We ran r²SCAN+U on LuCuO$_3$ in Pnma and found that its calculated Kane energy E$_P$ of the lowest direct interband transition is 0.45 eV, its calculated blueshift of the optical absorption onset from the electronic band gap is 0.05 eV, its birefringence value (Δn) at λ = 589 nm is 0.458 and its n(589 nm) is 2.44.
When HfTiMoO7 in Cmcm (gap: HSE06, wavelength: 589, thickness: 500) is calculated with r2SCAN, the calculated Kane energy E$_P$ of the lowest direct interband transition is 0.01 eV.
We ran r2SCAN on NaScTiO$_4$ in Pnma and found that its calculated Kane energy E$_P$ of the lowest direct interband transition is 0.00 eV.
When Ga$_4$As$_4$H$_4$ICl$_3$ in Pm is calculated with r²SCAN+rVV10, the calculated Kane energy E$_P$ of the lowest direct interband transition is 0.81 eV.
When NbVO$_4$ in I4$_1$md is calculated with r²SCAN+U, the calculated Kane energy E$_P$ of the lowest direct interband transition is 0.00 eV, the calculated blueshift of the optical absorption onset from the electronic band gap is 0.07 eV, the birefringence value (Δn) at λ = 589 nm is 0.431 and the n(589 nm) is 2.73.
When Y$_4$Si$_3$H$_4$Br$_4$F$_{10}$ in C2/m is calculated with r2SCAN, the calculated Kane energy E$_P$ of the lowest direct interband transition is 4.77 eV.
When calcium manganite in Cmcm is calculated with r²SCAN+U, the calculated Kane energy E$_P$ of the lowest direct interband transition is 0.00 eV, the calculated blueshift of the optical absorption onset from the electronic band gap is 0.45 eV, the birefringence value (Δn) at λ = 589 nm is 0.421 and the n(589 nm) is 2.97.
When LaYTi$_2$O$_5$S$_2$ in I4mm (gap: HSE06, wavelength: 589, thickness: 500) is calculated with r2SCAN, the calculated Kane energy E$_P$ of the lowest direct interband transition is 0.01 eV.